First-principles data

Task: estimate the DFT-LDA result for GaSb (space group R-3m).
Answer: volume 27.9 Å³ per atom

Q: What does r2SCAN meta-GGA give for Zn2Ga2Sn2Sb5As (space group C2)?
A: The volume is 29.7 Å³ per atom.

Task: estimate the PET-OMat-S (machine-learned potential) result for LaPt4Al3 (space group R-3m).
Answer: volume 18.0 Å³ per atom

Q: What does MACE-MPA-0 (machine-learned potential) give for Sc6CuAuIn4 (space group I4/mmm) ((001) plane strained biaxially by -1.5%)?
A: The volume is 21.1 Å³ per atom.

Q: What does HSE06 hybrid DFT give for MgZnS2 (space group I-42d) (+1% uniaxial strain along [110])?
A: The volume is 21.4 Å³ per atom.

Q: What does DFT (PBEsol) give for Rb3AuBr2 (space group I4/mmm)?
A: The volume is 40.3 Å³ per atom.

Task: estimate the DFT (PBEsol) result for Hf5BN4 (space group I4/m) (at 6 GPa).
Answer: volume 11.6 Å³ per atom

Q: What does DFT (PBEsol) give for Li3HfZr2Se6 (space group P-31m)?
A: The volume is 19.3 Å³ per atom.